Calculated properties

Task: estimate the PBEsol0 result for cerium at the actinium position in IrAcH₆ (R3̄m, rhombohedral) (1 in every 4 substituted).
Answer: computed highest occupied to lowest unoccupied eigenvalue gap 4.178 eV, total magnetization of the cell 1 μB and highest spin magnetic moment among all atomic sites 0.979 μB

Task: estimate the HSE result for Sn₃CaS₄ (Cmmm, orthorhombic).
Answer: computed highest occupied to lowest unoccupied eigenvalue gap 0.016 eV

Task: estimate the HSE result for a neutral missing germanium atom in SnGeSeTe (Pm, monoclinic) (32-atom supercell).
Answer: computed highest occupied to lowest unoccupied eigenvalue gap 0.000 eV

Q: What does GGA-PBEsol give for antimony at the tellurium position in a sheet of Ti₂TeSe₆ (1 in every 5 substituted)?
A: The computed highest occupied to lowest unoccupied eigenvalue gap is 0.000 eV.

Q: What does SG4 give for sulfur at the arsenic position in In₄PAsSb₂ (Amm2, orthorhombic) (1 in every 4 substituted)?
A: The computed highest occupied to lowest unoccupied eigenvalue gap is 0.000 eV.

Q: What does mBEEF give for a neutral gallium-on-arsenic antisite (site 4 of 5) in GaIn₇P₃As₅ (P1, triclinic) (32-atom supercell)?
A: The computed highest occupied to lowest unoccupied eigenvalue gap is 0.000 eV.

Q: What does HSE give for a neutral lead-on-selenium antisite (next to 4 Pb and 2 Sn) in SnPb₄Se₂Te₃ (Cm, monoclinic) (30-atom supercell)?
A: The computed highest occupied to lowest unoccupied eigenvalue gap is 0.000 eV.

Task: estimate the GGA-PBEsol result for a neutral Ge vacancy (site 1 of 3) in SiGe (P63mc) (36-atom cell) (remark: doubtful: the moment doesn't fit the electron count, so bands are partly filled on this k-mesh).
Answer: computed highest occupied to lowest unoccupied eigenvalue gap 0.000 eV

Q: What does GGA-PBEsol give for SnSi₃ (P4̄m2, tetragonal)?
A: The computed highest occupied to lowest unoccupied eigenvalue gap is 0.093 eV.

Q: What does SCAN give for a neutral arsenic-on-aluminum antisite (site 2 of 3) in Al₃Ga₂P₄As (Imm2, orthorhombic) (30-atom supercell) (remark: doubtful)?
A: The computed highest occupied to lowest unoccupied eigenvalue gap is 0.520 eV.

Q: What does HSE give for a neutral missing manganese atom in H₂MnSeO₅ (C2/c, monoclinic) (36-atom supercell) (remark: not the ground state)?
A: The computed highest occupied to lowest unoccupied eigenvalue gap is 1.481 eV, the total magnetization of the cell is 13 μB and the highest spin magnetic moment among all atomic sites is 4.593 μB.

Task: estimate the PBEsol+D3(BJ) result for germanium at the antimony position (next to 4 Ga) in AlGaAsSb (P3m1, trigonal) (1 in every 9 substituted).
Answer: computed highest occupied to lowest unoccupied eigenvalue gap 0.000 eV